First-principles data

With r2SCAN, from the optical spectrum, we obtain for PtZnSi in Pnma, no. 62 a plasma energy of the free electrons of 7.08 eV. With r2SCAN, we obtain for Ba2Au2GaP in P-6m2 a magnetic moment of 0.00 μB per atom. Calculations on RbNa2Bi in Pmmn, no. 59 with r2SCAN+rVV10 yield a density of 3.80 g/cm³, an energy above competing phases of 15 meV/atom and a cohesive energy of 1.90 eV/atom. With a calculation of effective masses (r2SCAN on HSE06's structure, without spin-orbit coupling), we obtain for Ge2SeS in Pmc21 a mean hole mass of 1.06 mₑ, a density-of-states mass of the electrons of 0.63 mₑ, an electron mass in the lightest direction of 0.12 mₑ, an electron mass in the heaviest direction of 1.29 mₑ, an electrons' distance to the next band at their edge of 1.26 eV and a density-of-states mass of the holes of 1.52 mₑ.